## a-InGaZnO<sub>4</sub> (low density, 4.75 g/cc), Ga atom (with a share of the trapped electrons; neighbours O at 1.83, 1.88 and 1.88 Å; nearest metal In at 2.74 Å; 6.31 Å from the defect) at interstitial H (charge -1; as a hydroxyl; nearest metals In at 2.7 Å, In at 2.8 Å, In at 2.8 Å, Ga at 2.8 Å and Ga at 2.9 Å)
LAK ΔSCF on r2SCAN geometries results
remark: not checked against measurements; a learned potential made the glass; it may ionize in a larger cell; metals trap two of the electrons, and in HSE06 such forms are almost never as stable as charge +1; includes a lasting rearrangement of the glass; without the cell's charged background, about 0.2 eV higher per unit of positive charge
core-level Ga 2p binding-energy shift (relative to its element's mean in the defect-free film): -0.68 eV

## amorphous Ga<sub>2</sub>O<sub>3</sub> (a-Ga<sub>2</sub>O<sub>3</sub>), Ga atom (neighbours O at 1.86, 1.93, 1.95, 1.96 and 2.00 Å; nearest metal Ga at 2.81 Å; 2.33 Å from the defect) at interstitial H (charge +1; as a hydroxyl; nearest metals Ga at 2.3 Å, Ga at 2.3 Å, Ga at 2.8 Å, Ga at 2.8 Å and Ga at 3.2 Å)
HSE06 ΔSCF on r2SCAN geometries results
remark: not checked against measurements; a learned potential made the glass; without the cell's charged background, about 0.2 eV higher per unit of positive charge
core-level Ga 2p binding-energy shift (relative to its element's mean in the defect-free film): 0.58 eV